According to SG4, the point defect Cu_Te (q = 0) (next to 3 Cu and 1 W) in Cu6NbWTe8 (copper niobium tungsten telluride) (P-4m2) (calculated in a cell of 32 atoms) has a density of states within about 0.4 eV of the Fermi level of 0.273 states/eV per atom.

According to HSE06, the point defect C_N (next to 6 Nb) in HfTa2Nb3N6 (hafnium tantalum niobium nitride) (P-6m2) (substitution level 1/24) has a density of states within about 0.4 eV of the Fermi level of 0.182 states/eV per atom.

When TiSi (Pnma) is measured, the Young's modulus is 214.84 GPa. According to r2SCAN, TiSi (titanium silicide) (C2/c) has a density of states within about 0.4 eV of the Fermi level of 0.434 states/eV per atom, a shear modulus (Hill average) of 99.30 GPa, a Young's modulus (Hill average) of 245.3 GPa, a Poisson's ratio (Hill average) of 0.235, a longitudinal speed of sound in a polycrystal of 8.188 km/s and a transverse speed of sound in a polycrystal of 4.820 km/s.

According to r2SCAN, the point defect S_O (site 2 of 4) in Ba3ZrTa2O9 (barium zirconium tantalum oxide) (P4/mmm) (substitution level 1/18) has a density of states within about 0.4 eV of the Fermi level of 0.190 states/eV per atom.

At the r2SCAN level, a neutral Mo vacancy in NbV2Mo (P4/mmm) (32-atom cell) shows a density of states within about 0.4 eV of the Fermi level of 1.235 states/eV per atom.

According to HSE06, the point defect K_Ba in intermetallic BaCa3Ir (R-3m) (substitution level 1/7) has a density of states within about 0.4 eV of the Fermi level of 0.595 states/eV per atom.

At the PBEsol level, SnHgCu2S2Te2 (Fmm2) shows a density of states within about 0.4 eV of the Fermi level of 0.182 states/eV per atom.

According to r2SCAN, the point defect V_Ni (q = 0) in YNiSi (yttrium nickel silicide) (I41md) (calculated in a cell of 30 atoms) has a density of states within about 0.4 eV of the Fermi level of 0.660 states/eV per atom.

According to HSE06, the point defect C_P (q = 0) in AlNb4C2P (P-6m2) (calculated in a cell of 32 atoms) has a density of states within about 0.4 eV of the Fermi level of 0.312 states/eV per atom.

According to r2SCAN, Ag substituting for Ir in MoIr3 (P63/mmc) (1 in 18) has a density of states within about 0.4 eV of the Fermi level of 0.639 states/eV per atom.

According to BEEF-vdW, intermetallic CoNi3Cu4 (P-4m2) has a density of states within about 0.4 eV of the Fermi level of 1.020 states/eV per atom, a spin polarisation near the Fermi level of -55.51 % and a largest spin moment on one atom of 1.602 μB.

At the r2SCAN+SOC level, Sr2PtZn3Ge4 (strontium platinum zinc germanide) (P-4m2) shows a density of states within about 0.4 eV of the Fermi level of 0.336 states/eV per atom.

At the r2SCAN+SOC level, the point defect Cu_V in intermetallic VRh3 (Pm-3m) (substitution level 1/8) shows a density of states within about 0.4 eV of the Fermi level of 0.775 states/eV per atom.

At the r2SCAN level, the point defect Ni_Si (site 2 of 3) in SrSi6 (strontium silicide) (Cmcm) (substitution level 1/36) shows a density of states within about 0.4 eV of the Fermi level of 0.279 states/eV per atom.

At the optPBE-vdW level, the point defect V_Mn (q = 0) in Hf3MnN (hafnium manganese nitride) (Cmcm) (calculated in a cell of 30 atoms) shows a density of states within about 0.4 eV of the Fermi level of 0.833 states/eV per atom.

According to HISS, intermetallic CuInSn (R-3m) has a density of states within about 0.4 eV of the Fermi level of 0.310 states/eV per atom.